Computed values

[r2SCAN] CuGa2O(SeO3)3 (No. 53), neutral Cu vacancy, Cu-rich: ΔEf without atomic relaxation = 3.79 eV
[r2SCAN] Sr3In5 (No. 63), neutral In vacancy, site 4c at 0 0.84 0.25, In-rich: ΔEf without atomic relaxation = 1.60 eV